- tetragonal SrAuIn2Ge (I4mm, #107), point defect Y_Sr, sublattice concentration 1/5: r²SCAN (remark: doubtful: it includes the strain energy of another functional's geometry) substitution energy 0.78 eV
- TiPd2 (I4/mmm), Pb substituting for Pd, 1 in 18: r²SCAN+rVV10 substitution energy 0.46 eV
- triclinic Ge6S3SeTe2 (P1, #1), point defect Sb_Te (site 1 of 2), sublattice concentration 1/4: OFR2 (remark: doubtful: it includes the strain energy of another functional's geometry) substitution energy 0.59 eV
- In2AlP3 (Pm), neutral P-on-Al antisite (site 2 of 2), 24-atom cell, from the pure elements: r²SCAN formation energy 3.35 eV
- tetragonal Mg2Y3ScPd6 (I4mm, #107): MACE-MPA-0 (machine-learned potential) shear modulus (Hill average) 32.04 GPa, Young's modulus (Hill average) 85.67 GPa, highest zone-centre vibration of the computed cell 259.9 cm⁻¹, energy of mixing from MgSc2Pd3 and MgY2Pd3 in the P4/mmm structure 9.038 meV/atom, Poisson's ratio (Hill average) 0.337, longitudinal speed of sound in a polycrystal 4.278 km/s
- monoclinic Sn5Ge3Si4 (Pm, #6), point defect Ga_Si (next to 2 Ge and 2 Si), sublattice concentration 1/8: LDA density of states within about 0.4 eV of the Fermi level 0.141 states/eV per atom
- ZrSn3S7Se (Pm): HLE17 computed smallest direct gap 1.083 eV
- tetragonal Y2Pt2Sn (P4/mbm, #127): MACE-MPA-0 (machine-learned potential) volume 22.4 Å³/atom
- hexagonal PtCu3 (P63/mmc, #194), (0001) surface plane, film thickness 8.4 Å: TM density of states within about 0.2 eV of the Fermi level 0.389 states/eV per atom
- monoclinic ordered HfS0.25Se0.75Te (Pm, #6), point defect V_Hf^{×} (site 1 of 4), 24 atoms per supercell, pure elements as reference: LDA (remark: doubtful: it includes the strain energy of another functional's geometry) formation energy 4.68 eV
- CaInN, slab cut parallel to the (100) plane, thickness t ≈ 11 Å (ordered-cell indices): GGA-PBEsol density of states within about 0.2 eV of the Fermi level 0.155 states/eV per atom
- trigonal TiHf4NbC6 (P3m1, #156): optB88-vdW density of states within about 0.4 eV of the Fermi level 0.210 states/eV per atom
- orthorhombic BaAu2SnS4 (I222, #23), (010) surface plane, film thickness 3.8 Å: HISS ionization energy 6.78 eV
- trigonal ordered Sn0.25Si0.25Ge0.5 (P3m1, #156), point defect V_Ge^{×} (next to 3 Ge and 1 Sn), 32 atoms per supercell, pure elements as reference: LDA (remark: doubtful: it includes the strain energy of another functional's geometry) formation energy 2.37 eV
- hexagonal TaMo3Se8 (P-6m2, #187), point defect Bi_Se (site 3 of 4), doped with 12.5% bismuth: r²SCAN+D3(BJ) density of states within about 0.4 eV of the Fermi level 0.333 states/eV per atom
- monoclinic La4FeNiO8 (C2/m, #12): r²SCAN density of states within about 0.4 eV of the Fermi level 0.136 states/eV per atom, spin polarisation near the Fermi level -46.48 %, largest spin moment on one atom 3.384 μB
- monoclinic CsKAgSb (P21/m, #11), point defect Ge_Sb, sublattice concentration 1/8: GGA-PBEsol net spin moment of the cell 1 μB, largest spin moment on one atom 0.230 μB
- In2GaAl2P3Sb2 (C2): SevenNet-0+D3(BJ) (machine-learned potential) bulk modulus 61 GPa
- Ti6WIr5 (Cmmm): SOGGA density of states within about 0.4 eV of the Fermi level 0.857 states/eV per atom
- orthorhombic CoPd2 (Immm, #71), (001) surface plane, film thickness 12.1 Å: r²SCAN surface energy 1.73 J/m2
- tetragonal Ca2AgGa3Al4 (P-4m2, #115), point defect Al_i^{×}, 30 atoms per supercell, pure elements as reference: LDA (remark: doubtful: it includes the strain energy of another functional's geometry) formation energy 1.48 eV
- tetragonal CaNiSiGe2 (I4mm, #107), (100) surface plane, film thickness 8.4 Å: r²SCAN density of states within about 0.2 eV of the Fermi level 0.426 states/eV per atom
- tetragonal GdPt2Si2 (P4/nmm, #129), point defect Co_Pt (5-fold site), doped with 25% cobalt: optB88-vdW+U density of states within about 0.4 eV of the Fermi level 0.516 states/eV per atom, spin polarisation near the Fermi level -0.57 %, net spin moment of the cell 14.37 μB, largest spin moment on one atom 6.902 μB
- orthorhombic La4PdPtN4 (Cmmm, #65): SevenNet-l3i5 (machine-learned potential) formation energy -1.22 eV/atom